{"formula": "hydroxylated α-Al2O3(0001) surface with 15.3 bridging OH groups per nm²", "case": "surface Al atom (bonded to 5 O; 1.4 Å below the adsorbate-free surface's top heavy atom) beside the adsorbed product of the step O-H* + MoF6 → O-MoF5* + HF, surface concentration Γ = 0.73 nm⁻²", "xc": "r2SCAN ΔSCF on r2SCAN+rVV10 geometries", "remark": "its lab check passed, but had no case like this; its calibration, in a metal, may not carry over; the product may have lower forms", "core-level Al 2p3/2 binding energy (from the vacuum level of the adsorbate-free surface, calibrated to one measured line) [eV]": 78.09}